First-principles data

According to r2SCAN + transition-state theory, H_i in a-InGaZnO4 (quench rate 270 K/ps) (independent structural model 2 with 168 atoms) (remark: a learned potential made the glass; the activation energy is too high, to judge by measurements) has an activation energy for defect diffusion (charge +1, 100–400 °C) of 1.49 eV and a common logarithm of the pre-exponential diffusion constant D₀ in cm² s⁻¹, charge state +1, 100 to 400 °C of -1.3.